Simulation summary

- cristobalite-type BO₄P(100) surface, top layer half a layer of O, then O, from the bulk band edges: r2SCAN ionization energy 10.77 eV
- rutile TiO2 (P42/mnm), neutral Ti vacancy, Ti-rich: r2SCAN formation energy before relaxation 17.57 eV, total magnetic moment change ΔM 2 Bohr magnetons
- B₆O₁₃Zn₄ (I4̄3m), boron–zinc anti-site defect pair, charge: 0: r2SCAN (remark: ends as another defect, in which an exchanged atom lies far from the site that it was given) formation energy of a close antisite pair 3.36 eV
- Al₂Ga₉Y₃(100) surface (Immm), top layer Al2Ga9Y3, then Al2Ga9Y3: r2SCAN surface energy per unit area 0.89 J/m²
- BiS₂(100) surface (P2₁), top layer S, then S and BiS, from the bulk band edges: HSE06 CBM depth below vacuum 4.47 eV
- MgO₄Se (Pnma), V_Mg defect: r2SCAN with HSE06 band edges ZPL (e⁻ capture at q = -1) 3.02 eV, reorganisation energy λ for electron capture by a centre of charge -1 1.47 eV, avg. phonon energy (e⁻ capture at q = -1) 74 meV, lower-bound estimate of the Huang–Rhys parameter S for electron trapping in charge state -1 20.0, classical electron capture barrier for charge state -1 0.41 eV, emission peak energy for radiative electron capture in charge state -1 1.55 eV
- HfO₄Zr (Pc), Sr_Hf-W_Hf complex, alloy with ordered site occupancy: r2SCAN (remark: some electrons of Sr_Hf–W_Hf(-5) may be the host's own; Sr_Hf–W_Hf(-5) may not be converged; some electrons of Sr_Hf–W_Hf(-6) may be the host's own; Sr_Hf–W_Hf(-6) may not be converged) ε(-6/-5) − Ev 4.64 eV
- HP2-S₂Si, Si_S defect, 4e site at (0.41, 0.14, 0.58), most favorable growth conditions for the defect: r2SCAN with HSE06 band edges ΔEf(q = +2) with the Fermi energy at the VBM 0.12 eV, ΔEf(q = +1) with the Fermi energy at the VBM 1.03 eV, ΔEf(q = 0) with the Fermi energy at the VBM 2.32 eV, ΔEf(q = -1) with the Fermi energy at the VBM 5.05 eV, ΔEf(q = -2) with the Fermi energy at the VBM 9.08 eV
- GaInO₄Zn (P2/m), Mg_Zn-Sn_In complex, alloy with ordered site occupancy: HSE06 pair binding energy (Mg_Zn⁰ + Sn_In⁺¹ ⇌ (Mg_Zn-Sn_In)⁺¹, > 0 is attractive) 0.01 eV
- rutile SnO2 (P42/mnm), Ni on Sn's site, in the growth that favours it most: r2SCAN with HSE06 band edges midgap formation energy 2.16 eV
- α-quartz SiO2 (P3221), N on O's site next to interstitial Cu: r2SCAN metastable ε(-1/0) − Ev 6.43 eV
- novgorodovaite (Ca₂(C₂O₄)Cl₂·2H₂O), V_H defect: HSE06 ε(0/+1) − Ev 1.64 eV, Ec − ε(0/+1) 3.62 eV, ε(-1/0) − Ev 1.84 eV, Ec − ε(-1/0) 3.42 eV